Simulation summary

crystal	space group	theory	remark	ΔE relative to P42/nmc [meV per atom]
rutile titania	-	DFT-LDA	doubtful: it includes the strain energy of another functional's geometry	-89.45
rutile-type zirconium oxide	-	rigid-ion Morse (force field)	doubtful	-84.21
zirconium(IV) sulfide	P-3m1	PET-MAD-S 1.6+D3(BJ) (machine-learned potential)	-	-228.2
alpha-NaBH4	F-43m	DFT (PBEsol)	-	9.66
CdI2-type zirconium(IV) selenide	-	r2SCAN+D3(BJ)	-	-274.0
monoclinic hafnium dioxide	P21/c	DFT-LDA	doubtful: it includes the strain energy of another functional's geometry	-42.62
orthorhombic germanium(IV) sulfide	Fdd2	PBE+D3(BJ)	-	-11.31